3-layer stack of H-MoTe2 in AbA BcB CbC stacking, stacking written from the bottom layer up, anion sites capitalized by LDA (remark: not checked against measurements) -> difference in mean electrostatic potential at the atomic sites (layer 2 minus layer 1, counted from the bottom) -51.1 mV, difference in mean electrostatic potential at the atomic sites (layer 3 minus layer 2, counted from the bottom) -15.9 mV
oxygen vacancy point defect in non-crystalline Ga2O3, structure 2, 180 atoms per cell by HSE06 (relaxed in HSE06) + transition-state theory with r2SCAN prefactors (remark: a learned potential made the glass; not checked against measurements) -> log10 D (cm²/s) at 100 °C, q = +2 -26.0, log10 D (cm²/s) at 200 °C, q = +2 -20.8, log10 D (cm²/s) at 300 °C, q = +2 -17.5, log10 D (cm²/s) at 400 °C, q = +2 -15.2
single H2 molecule in an interstitial position in amorphous 1:2 Ga-Zn oxide by HISS (remark: a learned potential made the glass; not checked against measurements) -> standard deviation over void-adjacent sites of the lowest single-step barrier for H2 dissociation into a metal-bound H and a hydroxyl in charge state 0 0.21 eV, standard deviation across sites next to voids of the minimum single-jump diffusion barrier of H2 (q = 0) 0.33 eV
amorphous indium zinc oxide with an atomic In:Zn ratio of 1:1, Zn atom (bonded to 4 O; 2.51 Å from the defect) at an O vacancy holding one H (charge +1; as H on metal; the missing O was bonded to 3 In and 1 Zn; nearest metals In at 2.0 Å, In at 2.3 Å, In at 2.5 Å, Zn at 2.6 Å and Zn at 2.6 Å) by r2SCAN (remark: not checked against measurements; a learned potential made the glass; without the cell's charged background, about 0.2 eV higher per unit of positive charge; with the core hole its sign may differ) -> initial-state Zn 1s binding energy relative to the average for zinc in the defect-free film 0.30 eV, ΔEB(Zn 1s, initial state) with respect to the same site in the defect-free cell 0.20 eV
low-density amorphous structure of InGaZnO4 at 5.24 grams per cubic centimetre, Zn atom (bonded to 5 O; 3.39 Å from the defect) at interstitial H (charge -1; as H on metal; nearest metals In at 1.8 Å, In at 2.8 Å, Ga at 3.0 Å, Zn at 3.2 Å and In at 3.3 Å) by r2SCAN (remark: not checked against measurements; a learned potential made the glass; usually not the lowest form at this charge; includes a lasting rearrangement of the glass; without the cell's charged background, about 0.2 eV higher per unit of positive charge; with the core hole its sign may differ) -> initial-state Zn 1s binding energy relative to the average for zinc in the defect-free film -0.43 eV, ΔEB(Zn 1s, initial state) with respect to the same site in the defect-free cell -0.10 eV
the reaction Ir(MeCp)(cod)* → Ir(cyclo[C(CH2)CHCHCHCH])(cod)* + H* on Ir(211), cod: 1,5-cyclooctadiene by rev-vdW-DF2 (remark: this method missed its lab check) -> activation energy from the adsorbed reactant 0.50 eV, TS energy vs. gas-phase reactant -3.87 eV
gas-phase reaction Zr(vinyl)(NMe2)3 → ZrH(NMe2)3 + C2H2 by ωB97M(2)//PBE0-D3(BJ) (remark: not checked against measurements) -> enthalpy of activation at 298 K (one step) 184.9 kJ/mol
the aqueous cleavage of the Si-N bond of Si(NH2)3-N(SiH3)2 (a cluster model of silicon nitride) by NH3, 3 further explicit waters, etchant at 1 mol/L, associative path by ωB97M-V/SMD//B3LYP-D4 (remark: this method missed its lab check; in ωB97M-V/SMD it lies below a neighboring minimum, so is no barrier from that side) -> free energy of the second transition state (formation of the Si–N bond) relative to the isolated reactants at 25 °C 65.7 kJ/mol
the reaction NiCp2(g) + 4 SiH3Cl(g) → NiSi2(s) + 2 CpH(g) + 2 SiCl2(g) + 5 H2(g) by CCSD(T) with measured sublimation enthalpies and rev-vdW-DF2's formation energy of the solid -> reaction enthalpy at 298 K 1.20 eV
bare RuAl(110), surface Al atom (bonded to 6 Ru and 4 Al, and to Ru of the adsorbate; 0.3 Å below the adsorbate-free surface's top heavy atom) beside intact adsorbed (benzene)(1,3-cyclohexadiene)ruthenium, coverage 1.00 per nm² by RPBE ΔSCF on r2SCAN+rVV10 geometries (remark: its lab check passed, but had no case like this; partly dissociated, with a bond stretched by over 18%; its calibration, in a metal, may not carry over; at best metastable, as a reacted form is lower) -> Al 2p3/2 core-electron binding energy (CEBE) from EF on a scale anchored to one measured line 71.57 eV
complex of hydrogen with a Si dangling bond (back-bonded to 2 Si + 1 O) in the near-interface region of HfO2 on Si(001), depth 0.6 Å in the Si, lower (001) face against HfO2, interface 2 by HSE06 (remark: one site in one model; a lower structure may be missing; this method missed its lab check) -> energy of the passivation reaction with respect to free H2 molecules, for a Fermi level at the center of the Si bandgap (negative values exothermic) -1.31 eV
free-standing rutile (P42/mnm) GeO2(001) slab with 16 cation layers, before adsorption by r2SCAN+rVV10 (remark: not checked against measurements) -> surface stress fxx (x along the 4.40 Å cell edge, tensile > 0) 4.42 N/m, surface stress perpendicular to the 4.40 Å cell edge (tensile positive) 4.44 N/m, magnitude of the shear component of the surface stress along the 4.40 Å axis 0.00 N/m
gaseous MoO2Cl2(py), name: dichlorodioxo(pyridine)molybdenum by ωB97X-D3(BJ) -> zero-point energy 2.775 eV
gas-phase reaction SnBr → Sn + Br by PBE0-D3(BJ) (remark: spin-orbit coupling is treated only roughly) -> d(Sn-Br) to the leaving ligand in the reactant 2.514 Å, total Wiberg-Mayer bond order to the leaving ligand 1.10, relaxed force constant of the breaking bond 167 N/m, atoms-in-molecules (AIM) charge on the leaving ligand in the reactant -0.56 e, De to unrelaxed fragments 347 kJ/mol
polar dissociation of an isolated MoF2(OH) molecule to MoF(OH)⁺ and F⁻ by electron impact by ωB97M-V//ωB97X-D3(BJ) (remark: not checked against measurements) -> 0 K thermochemical limit for the reaction 10.04 eV
sapphire (Al2O3), point defect Rh_Al by HSE06 (remark: a further charge may be stable; the carriers may be the host's own; a charge may not be stable) -> highest thermodynamically stable charge state 2 e
pseudomorphic Ru/Re(0001) by rev-vdW-DF2 (remark: the same calculation in r2SCAN+rVV10 missed its lab check on wetting) -> film growth energy per atom for ML 1 with unstrained bulk metal as the reference (negative sign = wetting) -0.29 eV, ΔE per atom for adding monolayer 2 from unstrained bulk metal 0.28 eV, ΔE per atom for adding monolayer 3 from unstrained bulk metal 0.01 eV, energy per unit area to cover the bare substrate with one monolayer taken from the bulk metal -0.70 J/m², monolayer binding energy per adatom, relative to atoms in vacuum, for the first ML (> 0 if bound) 7.45 eV, first-monolayer subsurface energy relative to the surface overlayer, per atom (negative if burial is favoured) 0.27 eV
C14 Laves phase KAg2, relaxed using the r2SCAN functional by PBEsol + Boltzmann transport with a constant mean free path (remark: the same calculation in r2SCAN missed its lab check) -> apparent charge-carrier density from the modulus of the mean Hall constant at 295 K 2.99 ×10²² cm⁻³, μH(295 K) per nm of mean free path 1.03 cm²/(V s)
gas-phase ion-pair formation e⁻ + HfMeF2 → HfMeF⁺ + F⁻ + e⁻ by PBE0-D3(BJ)//ωB97X-D3(BJ) (remark: not checked against measurements) -> 0 K thermochemical limit for the reaction 10.38 eV
N on O's site in amorphous In-Ga oxide (In:Ga = 2:1), mean over sites by HSE06 (relaxed in HSE06) (remark: a learned potential made the glass; not checked against measurements, and a related check on crystals missed) -> (+/0) level's depth below the conduction band minimum 0.57 eV, (0/-) level's depth below the conduction band minimum 0.62 eV, (+/-) level relative to the valence band maximum 1.94 eV, (+/0) level relative to the valence band maximum 1.93 eV, (0/-) level relative to the valence band maximum 1.90 eV
the gas-phase dissociation FeMe⁻ → Fe⁻ + CH3 by ωB97M-V//ωB97X-D3(BJ) (remark: not checked against measurements) -> energy change on dissociation at 0 K 2.47 eV
H elimination from cyclo[CH2CH2CHCHCH]* on Ru(10-11) to give CpH* + H* by RPBE//rev-vdW-DF2 -> activation energy from the adsorbed reactant 0.15 eV
nitrogen incorporated in place of oxygen in an amorphous oxide of In, Ga and Zn in the atomic ratio 3:1:1, Fermi level at the conduction band edge, reference states ½N2 and ½O2, oxygen site with original nearest neighbors Zn (2.07 Å) and In (2.12, 2.16, 2.22 Å) by r2SCAN (remark: a learned potential made the glass; not checked against measurements, and a related check on crystals missed; a single hole may be bound too weakly; one site in one model) -> formation energy at charge 0 5.02 eV
an N vacancy near the interface of Si3N4 on the polar faces of Al0.25Ga0.75N, 1.4 Å into the amorphous Si3N4 from interface 2, the N face, (000-1), of Al0.25Ga0.75N against Si3N4, at a site bonded to 3 Si by HSE06 (remark: one site in one model) -> net magnetic moment (spin only) in charge state 0 1 Bohr magnetons, shortest Si–Si internuclear distance across the vacancy with defect charge q = 0 2.38 Å, Hirshfeld spin on the main spin-bearing atom, Si, q = 0 0.46 Bohr magnetons
SiI on Si-terminated CoSi2(111) by rev-vdW-DF2 -> shortest Si(adsorbate)–Si(surface) bond length 2.47 Å, smallest bond length between Si of the adsorbate and Co of the surface 2.51 Å, internal Si-I bond length of the adsorbate 2.49 Å
non-crystalline In–Ga–Zn oxide with [In]:[Ga]:[Zn] = 1:3:6, O atom (neighbours Ga at 1.92 Å (which has 4 O), Zn at 1.99 Å (4 O), Zn at 2.01 Å (4 O), Zn at 2.07 Å (4 O); 2.55 Å from the defect) at an O vacancy (charge +2; the missing O was bonded to 4 Zn; nearest metals Zn at 2.2 Å, Zn at 2.3 Å, Zn at 2.5 Å, Zn at 2.6 Å and Zn at 2.7 Å) by r2SCAN with half a core hole (remark: such values missed their lab check; a learned potential made the glass) -> O K-edge XANES onset shift (same atom, with defect minus without) -0.59 eV, shift in the center of gravity of the O K-edge absorption relative to the same atom without the defect 0.03 eV
clean W(110), reaction HfCl4 → HfCl3* + Cl* at a full inhibitor layer of ethanol (bound by EtOH → C2H5O* + ½ H2; 6.7 per nm²), less one molecule per cell,, surface cell area 1.48 nm² by rev-vdW-DF2//r2SCAN+rVV10 (remark: not checked against measurements; the inhibitors move aside, over an unknown barrier; the reference layer relaxed to a lower form) -> reaction energy from the separated reactants to the adsorbed products -1.22 eV
single Bi atom on freestanding graphene with a V3 defect by r2SCAN+rVV10 (remark: this method missed its lab check) -> adsorption energy at the most stable site, relative to the isolated atom (positive = bound) 4.24 eV, saddle-point energy for passing through, measured from the free-atom limit -1.62 eV, energy relative to bulk Bi at its deepest site -1.69 eV, ETS for penetration vs. bulk Bi 0.93 eV, lowest-energy-site energy with respect to an adatom on the pristine monolayer -4.06 eV, relative energy of the pass-through transition state (zero: adatom on pristine sheet) -1.44 eV
the gas-phase dissociative ionization e⁻ + RuMeCl2 → RuCl2⁺ + CH3 + 2 e⁻ by r2SCAN-D4//ωB97X-D3(BJ) (remark: not checked against measurements) -> 0 K thermochemical limit for the reaction 11.38 eV
organosilicate glass (SiCOH) with CH2 as a quarter of its bridges (modelled as Si32C16O48H32), reaction Si-O + H2 → Si-H + H-O of one molecule with one Si-O bond, at one 1.63 Å bond picked as typical, with the attacked Si bonded to 4 O, and the leaving O to 2 Si at an angle of 144° to the bond by PBE0-D3(BJ) on r2SCAN+rVV10 geometries (remark: the same calculation in r2SCAN+rVV10 missed its lab check on reaction energies; the glass is a bond-switching model) -> overall reaction energy from the free gas molecule and guest-free glass to the product (negative if downhill) 1.41 eV
amorphous TiO2 with 4.1 OH per nm², reaction O-[C4H12NSi]* + Ti(NMe2)4 → O-Ti(NMe2)3* + [C4H12NSi]NMe2* (Ti(NMe2)4 = tetrakis(dimethylamido)titanium) at a full inhibitor layer of bis(dimethylamino)dimethylsilane (bound by SiMe2(NMe2)2 + H* → SiC4H12N* + C2H7N; 2.0 per nm²), 1.46 nm² cell by r2SCAN+rVV10 (remark: not checked against measurements; from a constrained structure, not a true saddle; one patch of a glass that a learned potential made; the true top may be higher) -> TS energy relative to separated reactants 0.32 eV, activation barrier from the adsorbed state 1.20 eV
Fe substituting for Hf in free-standing monolayer 1T-HfS2 by dielectric-dependent range-separated hybrid r2SCAN (remark: the defect holds the carrier little better than the perfect sheet does; such values missed their lab check) -> (2+/+) level relative to the valence band maximum 0.24 eV, (2+/+) level's depth below the conduction band minimum 2.81 eV, vacuum-referenced (+2/+1) charge transition level -7.25 eV